Within r2SCAN, Sr3Zn3Al2 (Cmcm, orthorhombic) is found to have a volume of 26.0 Å^3/atom.
AgSbTeO2F6 (P21/c, monoclinic) was studied in r2SCAN, where its volume equals 15.4 Å^3/atom.
Au2Sn3 (P63/mmc, hexagonal) was studied in r2SCAN, where its volume equals 24.3 Å^3/atom.
MgCu6Al6 (Immm, orthorhombic) was studied in r2SCAN, where its volume equals 13.9 Å^3/atom.
Within r2SCAN, Mn4Ni8Ga3Ge (R-3m, rhombohedral) is found to have a volume of 12.0 Å^3/atom.
Within r²SCAN+rVV10, Li2CaTiO4 (I-42m, tetragonal) is found to have a volume of 10.9 Å^3/atom.
Within r2SCAN, Cs2Ti4O9 (C2/m, monoclinic) is found to have a volume of 15.0 Å^3/atom.
VMo7(P2O7)8 (P-1) was studied in r²SCAN+U, where its volume equals 12.9 Å^3/atom.
La2Ni3Ga5 (Ibam, orthorhombic) was studied in r2SCAN, where its volume equals 17.8 Å^3/atom.
SrMg12 (I4/mmm, tetragonal) was studied in r2SCAN, where its volume equals 24.9 Å^3/atom.
Within r²SCAN+rVV10, Na2Au3Bi5 (Ibam) is found to have a volume of 28.6 Å^3/atom.
Ca16LaMo15O48 (P1) was studied in r²SCAN+U, where its volume equals 12.2 Å^3/atom.
Sc4O (Cmce, orthorhombic) was studied in r2SCAN, where its volume equals 19.4 Å^3/atom.
Within r2SCAN, Dy2Sn2O7 (Fd-3m, cubic) is found to have a volume of 12.8 Å^3/atom.
Within r2SCAN, ScFe3Si2 (P6/mmm, hexagonal) is found to have a volume of 13.4 Å^3/atom.
Within r²SCAN+rVV10, Cu4MnTe4 (P-3m1, trigonal) is found to have a volume of 22.1 Å^3/atom.